First-principles data

1. reaction Al(CH3CH(CH2)CH3)3* → Al(CH3CH(CH2)CH3)2* + CH3CH(CH2)CH3* on Al-terminated RuAl(100) precovered with 6.2 CO per nm², 1.61 nm² cell: optB88-vdW//rev-vdW-DF2 (remark: the same calculation in rev-vdW-DF2 missed its lab check on clean surfaces' barriers; the barrier may be far too high, as the path may not begin at the reactant's lowest pose; the layer rearranges into a higher form than its reference, and a lower one may exist; the clean surface was searched harder than the layer; only an estimate, as no saddle converged; it binds differently on the clean surface) ΔETS relative to the clean surface (gas-phase reference for both) 0.59 eV
2. a-In–Ga–Zn–O with cation ratio In:Ga:Zn = 3:1:1, O atom (bonded to 3 In; 3.13 Å from the defect) at an O vacancy (charge +2; the missing O was bonded to 3 In; nearest metals In at 2.2 Å, In at 2.5 Å, In at 3.1 Å, Ga at 3.5 Å and In at 3.5 Å): HSE06 on r2SCAN geometries (remark: such values missed their lab check; a learned potential made the glass) ¹⁷O quadrupolar coupling constant C_Q 3.12 MHz
3. polar o-phase (Pca21) HfO₂ containing uncompensated O vacancies at a site concentration of 3.12%, (111) film at 0% biaxial strain, Hf32O62 cell, uniform polarization reversal with the polar and spacer layers swapping roles: PBEsol (remark: not checked against measurements) energy of the switched state referenced to the as-built state, dopants staying on the same sites 13.1 meV per formula unit, spontaneous polarisation along c, taken as half the switched charge 55.2 μC/cm²
4. initially bare ZrN(100), after adsorbing 1.2 F per nm², reaction F(g) → F(surface), 0.84 nm² cell: r2SCAN+rVV10 (remark: not checked against measurements) avg. reaction energy, zero to current coverage -6.13 eV
5. low-density amorphous InGaZnO₄ (5.24 g/cm³), O atom (neighbours Ga at 1.84 Å (which has 4 O), Zn at 1.85 Å (3 O), Zn at 1.90 Å (3 O); 2.82 Å from the defect) at an O vacancy (charge 0; the missing O was bonded to 1 In and 3 Zn; nearest metals Zn at 1.8 Å, In at 1.9 Å, Zn at 2.3 Å and Zn at 2.7 Å), 1 eV broadening, energy scale calibrated to ZnO's measured peak: r2SCAN with half a core hole (remark: such values missed their lab check; a learned potential made the glass) leading-edge position of the O K-edge XAS at σ_abs = 0.25 Mb 532.34 eV, absorption-weighted mean photon energy ⟨E⟩ at the O K edge from 528 to 548 eV 539.13 eV, X-ray absorption peak energy Ep (O K edge, 1st of 4 peaks) 535.6 eV, O K-edge absorption peak energy (2nd of 4 peaks) 540.5 eV, energy position of peak 3 of 4 in the O K-edge absorption spectrum 543.0 eV, location of the 4th of 4 maxima in the O K-edge absorption cross-section 545.3 eV
6. initially bare Si(100), with buckled dimers (p(2×2)), after adding 13.5 F per nm², one impact of a neutral 35 eV Ar atom, incident along the normal, on a line that passes 0.72 Å from F 1.0 Å above the top and 1.81 Å from Si 0.2 Å below the top, slab at 0 K: r2SCAN molecular dynamics (remark: one trajectory, not a mean) kinetic energy of the atoms remaining in or on the target in the last MD frame (473 fs) 8.76 eV, net potential energy gained by the end of the 473 fs simulation 14.12 eV, energy extracted by the damping forces emulating the rest of the solid over the whole 473 fs run 10.42 eV
7. Al3Ti (space group I4/mmm), free-standing 1.29 nm diameter [100] nanowire, D022 structure, 32 atoms per repeat, as Al24Ti8, 300 K, current along the wire: PBEsol on rescaled r2SCAN geometries (remark: not checked against measurements) conductance in the ballistic limit (Fermi energy shifted by -0.2 eV) 7.05 G₀, conductance in the ballistic limit (Fermi energy shifted by -0.1 eV) 6.56 G₀, conductance in the ballistic limit (Fermi energy shifted by +0.1 eV) 5.36 G₀, conductance in the ballistic limit (Fermi energy shifted by +0.2 eV) 5.00 G₀
8. WZ Ga₀.₆₇Sc₀.₃₃N(0001) between B-terminated TiB₂(0001) plates with no voltage across them, 8 cation planes thick, ordered alloy with zigzag chains of the rarer cation, AlB2-type TiB2 strained to fit the film, single domain: r2SCAN+rVV10 (remark: not checked against measurements; the electrode is strained by up to 5.3%; an electrode reconstructed; an interface reacted) electric field in the film perpendicular to the interfaces (positive in the polarisation direction) 5.1 MV/cm